compound, system, theory, remark, result
a-HfO2 (6.7 OH/nm²), "reaction [C4H9S]* + HfCpCl3 → Cl* + [C4H9S]Hf(C5H5)Cl2 (HfCpCl3 = trichloro(cyclopentadienyl)hafnium) at a full inhibitor layer of butanethiol (bound by BuSH + OH* → C4H9S* + H2O; 3.3 per nm²), less one molecule per cell,, 1.19 nm² supercell", r²SCAN+rVV10, an unconfirmed saddle; one patch of a glass that a learned potential made, atoms-in-molecules (AIM) charge of the reacting S atom at the transition state -0.70 e; atoms-in-molecules (AIM) charge of the reacting Cl atom at the transition state -0.71 e
bare TiN(100), "WOCl4 adsorbed on a full inhibitor layer of aniline (bound by aniline → C6H6N* + ½ H2; 4.5 per nm²), less one molecule per cell,, 1.78 nm² cell", rev-vdW-DF2//r²SCAN+rVV10, not checked against measurements, "adsorption energy of the intact molecule, negative when bound -3.03 eV"
amorphous SiO2 with 4.1 OH per nm², "Co(CO)3(NO) adsorbed, 1.45 nm² cell, gas at 10 Pa", transition-state theory on HSE06-D3(BJ)//r²SCAN+rVV10, not checked against measurements; its electronic state is in doubt; one patch of a glass that a learned potential made; the slab has a lower form, "log10 θ_mol,eq (fractional, non-reactive) at 250 °C -7.1"